DFT results

A Ta atom (in F4Ta; bonded to 4 F, and to Si of the surface) of reacted TaF5 (split into F4Ta (on Si) and F (on Si)) on clean (010)-oriented NiSi surface (Pnma convention, b shorter than a and c) (surface concentration Γ = 0.89 nm⁻²) was studied in PBEsol ΔSCF on r²SCAN+rVV10 geometries (remark: not checked against measurements; the thin slab distorts; the surface is metastable, as it has a lower form; other products may be lower; less sure for a transition metal in a compound), where its work-function-corrected Ta 4f7/2 binding energy shift vs. Ta with 5 bonded F neighbours in TaF<sub>5</sub> vapour (Φ of the adsorbate-free surface added) equals -5.52 eV.
Within PBEsol ΔSCF on r²SCAN+rVV10 geometries, a surface Ta atom (bonded to 5 N, and to F of the adsorbate; 0.5 Å below the adsorbate-free surface's top heavy atom) beside reacted CH3F (split into CH3 (on Ta) and F (on Ta)) on bare cubic TaN(100), distorted (coverage 0.65 per nm²) (remark: its lab check passed, but had no case like this; the thin slab distorts; the surface is metastable, as it has a lower form; the slab is probably too thin, so it may be 0.4 eV off; other products may be lower) is found to have a XPS chemical shift of Ta 4f7/2 from the substrate component of 0.30 eV.
A Ta atom (in C6H18N3Ta; bonded to 3 N, and to 2 O of the surface) of the adsorbed product of the step O-H* + O-Ta(NMe2)4* → (O)2Ta(NMe2)3* + HNMe2 (earlier: Ta(NMe2)5 binds at O-H and loses NMe2 as HNMe2) on amorphous InGaZnO<sub>4</sub> surface at a coverage of 6.9 OH per nm² (surface concentration Γ = 0.86 nm⁻²) was studied in HSE06 ΔSCF on r²SCAN+rVV10 geometries (remark: not checked against measurements; one small patch, and a learned potential made the glass; the surface is metastable, as it has a lower form; the product may have lower forms; less sure for a transition metal in a compound), where its Ta 4f7/2 BE shift referenced to Ta bonded to 5 N in the free pentakis(dimethylamino)tantalum molecule equals 1.03 eV.
A surface Ta atom (bonded to 6 O; 3.8 Å below the adsorbate-free surface's top heavy atom) beside intact adsorbed pyridine on amorphous Ta<sub>2</sub>O<sub>5</sub> surface at a coverage of 4.7 OH per nm² (surface concentration Γ = 0.79 nm⁻²) was studied in r²SCAN ΔSCF on r²SCAN+rVV10 geometries (remark: its lab check passed, but had no case like this; one small patch, and a learned potential made the glass; the surface is metastable, as it has a lower form; less sure for a transition metal in a compound), where its XPS chemical shift of Ta 4f7/2 from the substrate component equals -0.03 eV, its initial-state term of ΔE<sub>B</sub>(Ta 4f7/2) relative to the substrate line equals -0.09 eV and its Ta 4f7/2 XPS shift due to final-state effects, measured from the substrate's own peak equals 0.06 eV.
Within PBEsol ΔSCF on r²SCAN+rVV10 geometries, a Ta atom (bonded to 5 Cl, and to N of the surface) of intact adsorbed TaCl5 on bare β-Si3N4(0001) (coverage 0.67 per nm²) (remark: not checked against measurements; the surface is metastable, as it has a lower form; partly dissociated, with a bond stretched by over 18%; less sure, as electrons probably drifted into a level that the hole pulls down; less sure for a transition metal in a compound) is found to have a Ta 4f7/2 core-level shift with respect to Ta bound to 5 Cl atoms in gaseous TaCl<sub>5</sub> of -1.65 eV.
A Ta atom (in C8H24N4Ta; bonded to 4 N, and to 3 O of the surface) of the adsorbed product of the step O-H* + Ta(NMe2)5 → O-Ta(NMe2)4* + HNMe2 on OH-terminated m-HfO<sub>2</sub>(001) (7.6 bridging OH nm⁻²) (surface concentration Γ = 0.95 nm⁻²) was studied in HSE06 ΔSCF on r²SCAN+rVV10 geometries (remark: not checked against measurements; the product may have lower forms; less sure for a transition metal in a compound), where its Ta 4f7/2 BE shift referenced to Ta bonded to 5 N in the free pentakis(dimethylamino)tantalum molecule equals 1.14 eV.